{"compound": "SrTiIrO6", "space_group": "P312", "method": "HSE06 hybrid DFT", "ε_inf": 5.26, "refraction index": 2.29, "optical birefringence": 0.626, "normal-incidence reflectance below the band gap": 0.154, "electronic polarizability volume [Å³ per formula unit]": 17.3}
{"compound": "MgZrPt2Sb2", "space_group": "I-42d", "system": "evaluated at temperature T = 600 K", "method": "r2SCAN meta-GGA", "cutoff frequency for 50% of the phonon heat transport in 100 nm grains [cm⁻¹]": 55, "cutoff frequency for 90% of the phonon heat transport in 100 nm grains [cm⁻¹]": 100}
{"compound": "Mg2CrN3", "space_group": "Cmc21", "method": "r2SCAN meta-GGA", "enthalpy of formation [eV atom⁻¹]": -0.8}
{"compound": "HfFeRhAl", "space_group": "F-43m", "method": "r2SCAN meta-GGA", "one-dimensional rms displacement of Hf atoms at 0 K [angstrom]": 0.027, "one-dimensional rms displacement of Fe atoms at 0 K [angstrom]": 0.038, "one-dimensional rms displacement of Rh atoms at 0 K [angstrom]": 0.031, "one-dimensional rms displacement of Al atoms at 0 K [angstrom]": 0.047}
{"compound": "Ba3In2O6", "space_group": "I4/mmm", "system": "inner-shell 3d5/2 electrons of Ba atoms", "method": "HSE06 hybrid DFT", "EB measured from E_VBM [eV]": 773.70}
{"compound": "Ta7Co6", "space_group": "R-3m", "method": "r2SCAN meta-GGA", "maximum phonon frequency [cm⁻¹]": 324, "average phonon frequency [cm⁻¹]": 166, "Debye temperature from the mean phonon frequency [K]": 318, "maximum phonon gap [cm⁻¹]": 10, "ZPE [meV atom⁻¹]": 30.8, "heat capacity per unit mass at constant volume and 298 K [J g⁻¹ K⁻¹]": 0.189}
{"compound": "Ge3TeSe2", "space_group": "P21/m", "system": "electrons", "method": "r2SCAN+SOC", "remark": "The undoped crystal's own electrons and holes change the coefficient by 10 μV/K or more up to 10¹⁸ per cm³ at 300 K, up to 10¹⁹ at 600 K and up to 10²⁰ at 900 K, and the second set's often at heavier doping and lower temperature too. Those values hang on the gap, and on giving electrons and holes the same relaxation time. r2SCAN usually makes a gap too narrow. HSE06 gives these bands a gap of 0.42 eV", "Seebeck coefficient at 600 K and a carrier concentration of 1e+18 cm⁻³ [μV/K]": -169, "Seebeck coefficient at 600 K and a carrier concentration of 1e+19 cm⁻³ [μV/K]": -256, "Seebeck coefficient at 600 K and a carrier concentration of 1e+20 cm⁻³ [μV/K]": -144, "Seebeck coefficient at 600 K and a carrier concentration of 1e+21 cm⁻³ [μV/K]": -91}
{"compound": "CaFeGaO4", "space_group": "Cmcm", "system": "evaluated at temperature T = 300 K", "method": "r2SCAN+U", "cutoff frequency for 50% of the phonon heat transport in 100 nm grains [cm⁻¹]": 109, "cutoff frequency for 90% of the phonon heat transport in 100 nm grains [cm⁻¹]": 248}
{"compound": "AuIn5S8", "space_group": "F-43m", "system": "hole-type charge carriers", "method": "r2SCAN+SOC", "remark": "The undoped crystal's own electrons and holes change the coefficient by 10 μV/K or more up to 10²⁰ per cm³ at 300 K, up to 10²⁰ at 600 K and up to 10²¹ at 900 K, and the second set's often at heavier doping and lower temperature too. Those values, of which some even have their sign reversed, hang on the gap, and on giving electrons and holes the same relaxation time. r2SCAN usually makes a gap too narrow. HSE06 gives these bands a gap of 0.56 eV", "Seebeck coefficient at room temperature and a carrier concentration of 1e+18 cm⁻³ [μV/K]": -96, "Seebeck coefficient at room temperature and a carrier concentration of 1e+19 cm⁻³ [μV/K]": 59, "Seebeck coefficient at room temperature and a carrier concentration of 1e+20 cm⁻³ [μV/K]": 320, "Seebeck coefficient at room temperature and a carrier concentration of 1e+21 cm⁻³ [μV/K]": 141}
{"compound": "Ge2SiS4", "space_group": "P21/c", "system": "free carriers (electrons)", "method": "r2SCAN+SOC", "Seebeck coefficient at 900 K and a carrier concentration of 1e+18 cm⁻³ [μV/K]": -746, "Seebeck coefficient at 900 K and a carrier concentration of 1e+19 cm⁻³ [μV/K]": -547, "Seebeck coefficient at 900 K and a carrier concentration of 1e+20 cm⁻³ [μV/K]": -350, "Seebeck coefficient at 900 K and a carrier concentration of 1e+21 cm⁻³ [μV/K]": -155}
{"compound": "Y2Cu2O5", "space_group": "Pnma", "system": "evaluated at temperature T = 600 K", "method": "r2SCAN meta-GGA", "cutoff frequency for 50% of the phonon heat transport in 100 nm grains [cm⁻¹]": 60, "cutoff frequency for 90% of the phonon heat transport in 100 nm grains [cm⁻¹]": 178}
{"compound": "BaP2O6", "space_group": "P21/c", "method": "r2SCAN meta-GGA", "ε_inf": 2.66, "ε_ion": 4.67, "refraction index": 1.63, "optical birefringence": 0.021, "normal-incidence reflectance below the band gap": 0.058, "electronic polarizability volume [Å³ per formula unit]": 10.8, "experiment": "BaP2O6 (amorphous): refractive index = 1.5899 (at 546.1 nm)"}
{"compound": "IrIn3", "space_group": "Pnma", "system": "evaluated at temperature T = 600 K", "method": "r2SCAN meta-GGA", "remark": "metallic, and in good metals electrons carry most of the heat; the lattice part leaves out scattering by electrons, so may be too high", "lattice heat conductivity [W m⁻¹ K⁻¹]": 1.1, "lattice thermal conductivity without isotope scattering [W m⁻¹ K⁻¹]": 1.1, "κ_lat (grain size 100 nm) [W m⁻¹ K⁻¹]": 0.93, "thermal diffusivity α (lattice only) [mm²/s]": 0.56, "CV [MJ/(m³ K)]": 1.97, "anharmonic phonon line width in % of frequency (heat-capacity-weighted average)": 5.1}
{"compound": "palmierite-type Ba3V2O8", "system": "evaluated at temperature T = 300 K", "method": "r2SCAN meta-GGA", "lattice heat conductivity [W m⁻¹ K⁻¹]": 1.0, "lattice thermal conductivity without isotope scattering [W m⁻¹ K⁻¹]": 1.0, "κ_lat (grain size 100 nm) [W m⁻¹ K⁻¹]": 0.95, "thermal diffusivity α (lattice only) [mm²/s]": 0.50, "CV [MJ/(m³ K)]": 2.04, "anharmonic phonon line width in % of frequency (heat-capacity-weighted average)": 7.9}
{"compound": "V2O5", "space_group": "C2/m", "method": "r2SCAN+rVV10", "V-projected mean phonon frequency [cm⁻¹]": 372, "O-projected mean phonon frequency [cm⁻¹]": 446}
{"compound": "LiMg2Ga", "space_group": "Fm-3m", "system": "hole-type charge carriers", "method": "r2SCAN+SOC", "remark": "The undoped crystal's own electrons and holes change the coefficient by 10 μV/K or more up to 10²¹ per cm³ at 300 K, up to 10²¹ at 600 K and up to 10²¹ at 900 K, and the second set's often at heavier doping and lower temperature too. Those values, of which some even have their sign reversed, hang on the overlap, and on giving electrons and holes the same relaxation time. r2SCAN can close a real gap. HSE06 gives these bands no gap", "Seebeck coefficient at room temperature and a carrier concentration of 1e+18 cm⁻³ [μV/K]": -1, "Seebeck coefficient at room temperature and a carrier concentration of 1e+19 cm⁻³ [μV/K]": -1, "Seebeck coefficient at room temperature and a carrier concentration of 1e+20 cm⁻³ [μV/K]": -1, "Seebeck coefficient at room temperature and a carrier concentration of 1e+21 cm⁻³ [μV/K]": 3}